Formula; Space group; Case; Theory; Result
PdAuSn2; P-3m1; -; HSE12; D(E) averaged from about 0.2 eV below to about 0.2 eV above EF 0.266 states/eV per atom
InAl3; Cmmm; -; PBEsol+D3(BJ); D(E) averaged from about 0.2 eV below to about 0.2 eV above EF 0.412 states/eV per atom
BaPdCdGa; R3m; -2% uniaxial strain along [0001]; vdW-DF3-opt2; "D(E) averaged from about 0.2 eV below to about 0.2 eV above EF 0.643 states/eV per atom; average Fermi velocity 4.485 10⁵ m/s"
orthorhombic Ga₄AlAs₂Bi₃; No. 44; -; r²SCAN+SOC; D(E) averaged from about 0.2 eV below to about 0.2 eV above EF 0.033 states/eV per atom
trigonal Cu-Rh-Pt compound Cu₃Rh₂Pt; No. 156; lattice fixed to that of Ru₃Rh₂Pt; HSE; "D(E) averaged from about 0.2 eV below to about 0.2 eV above EF 0.444 states/eV per atom; spin polarization around the Fermi energy -13.50 %; maximum site-projected spin moment 0.736 μ_B"
La3Zn2Ga; Cmmm; -; r²SCAN; "D(E) averaged from about 0.2 eV below to about 0.2 eV above EF 1.048 states/eV per atom; intraband plasma frequency ωp (isotropic average) 3.604 eV; bulk resistivity × MFP, directional mean 15.77 10⁻¹⁶ Ω m²"
cubic Cu-Al compound CuAl₃; No. 223; -; SCAN; D(E) averaged from about 0.2 eV below to about 0.2 eV above EF 0.378 states/eV per atom
tetragonal ZrRuIrSi₂ (zirconium ruthenium iridium silicide); No. 119; -; WC; D(E) averaged from about 0.2 eV below to about 0.2 eV above EF 0.427 states/eV per atom
trigonal In₂Bi₂S₅ (indium bismuth sulfide); No. 164; lattice fixed to that of In₂Bi₂Se₅; r²SCAN+D4; D(E) averaged from about 0.2 eV below to about 0.2 eV above EF 0.235 states/eV per atom
tetragonal Ti-Fe compound Ti₄Fe; No. 87; ε_biax = +1.6% in the (001) plane; AM05; D(E) averaged from about 0.2 eV below to about 0.2 eV above EF 1.357 states/eV per atom
tetragonal AlRh₂NiC (aluminum rhodium nickel carbide); No. 123; -; vdW-DF-cx; D(E) averaged from about 0.2 eV below to about 0.2 eV above EF 0.702 states/eV per atom
Hf2RuCu; Fm-3m; -; GGA-PBEsol; "D(E) averaged from about 0.2 eV below to about 0.2 eV above EF 0.731 states/eV per atom; average Fermi velocity 3.820 10⁵ m/s"
WCu4Al3; I4/mmm; -; LDA; D(E) averaged from about 0.2 eV below to about 0.2 eV above EF 0.309 states/eV per atom
tetragonal Sc-Fe-Pd compound Sc₂FePd; No. 123; -; r²SCAN+SOC; D(E) averaged from about 0.2 eV below to about 0.2 eV above EF 0.236 states/eV per atom
tetragonal Mn-Rh-Al compound MnRh₂Al₃; No. 123; ε_biax = +1.5% in the (001) plane; revTPSS; "D(E) averaged from about 0.2 eV below to about 0.2 eV above EF 0.361 states/eV per atom; spin polarization around the Fermi energy 12.50 %; maximum site-projected spin moment 2.429 μ_B"
SrPdTe; P-6m2; -; AM05+SOC; "D(E) averaged from about 0.2 eV below to about 0.2 eV above EF 0.201 states/eV per atom; average Fermi velocity 3.637 10⁵ m/s"